Calculations on Bi substituting for Ru in 4H-BaRuO3 (space group P63/mmc) (1 in 8) with LDA yield a DOS within ~0.4 eV of EF of 0.610 states/eV per atom.